| crystal | case | theory | largest C-Co-Si angle [degrees] |
|---|---|---|---|
| gaseous Co(SiCl3)(CO)4⁻ | doublet, anion of: tetracarbonyl(trichlorosilyl)cobalt | ωB97X-D3(BJ) | 175 |